Computed values

| Formula | Functional | Remark | Mean conduction-band effective mass [mₑ] |
|---|---|---|---|
| amorphous gallium tin oxide with Ga:Sn = 1:1 | hybrid DFT (HSE06) | a learned potential made the glass; not checked against measurements | 0.270 |